Simulation summary

rutile molybdenum dioxide, initial space group P21/c
functional: DFT-PBE
remark: doubtful
density of states within about 0.2 eV of the Fermi energy: 0.303 states/eV per atom
spin polarisation near the Fermi level: 66.93 %